When NbMoSe2S2 in P3m1 is calculated with PET-MAD-S 1.6 (machine-learned potential) (remark: doubtful: it includes the strain energy of another functional's geometry), the E<sub>form</sub> is -1.0 eV/atom.